- SrZrO₂Te (P4/mmm, tetragonal): r2SCAN+D3(BJ) orientationally averaged effective hole mass (harmonic average) 1.943 m_e, shear modulus (VRH average) 51.13 GPa, Young's modulus (Voigt–Reuss–Hill average) 130.0 GPa, single-crystal elastic constant C11 242.9 GPa, single-crystal elastic constant C12 107.1 GPa
- Sc₃YB₂N₆ (Cm, monoclinic), (100) in-plane biaxial strain of -3%, no out-of-plane cell relaxation: DFT-LDA conduction-band effective mass 1.00 m_e